Sn2HfZrO6 (P4mm) by SevenNet-0 (machine-learned potential) -> E_form -2.5 eV/atom
NiZn4 (Im-3m, #229) by PET-OMat-S (machine-learned potential) -> E_form -0.1 eV/atom
InAlPAs (Pmm2) by r2SCAN -> E_form -0.5 eV/atom
In4AuSb5 (R3m) by PET-OMat-S (machine-learned potential) -> E_form 0.0 eV/atom
Sr2MgReO6 (Fm-3m, #225) by LDA (remark: doubtful) -> E_form -2.9 eV/atom
ordered Mg0.75Zn0.25O (P4/mmm, #123) by PW91 (remark: doubtful: it includes the strain energy of another functional's geometry) -> E_form -2.5 eV/atom
LaTi2BiO6 (Cm, #8) by PBE (remark: doubtful: it includes the strain energy of another functional's geometry) -> E_form -2.7 eV/atom
Ti2NBr (P-6m2) by PBEsol -> E_form -1.0 eV/atom